tetragonal CsMnAs [No. 129] was studied in r2SCAN+rVV10, where its mean Bader basin volume (Cs) equals 36.7 Å³, its mean Bader basin volume (Mn) equals 14.8 Å³ and its mean Bader basin volume (As) equals 33.1 Å³. monoclinic Na2ScCrS4 [No. 10] was studied in DFT-r2SCAN, where its mean Bader basin volume (Na) equals 8.9 Å³, its mean Bader basin volume (Sc) equals 9.8 Å³, its mean Bader basin volume (Cr) equals 10.1 Å³ and its mean Bader basin volume (S) equals 28.5 Å³.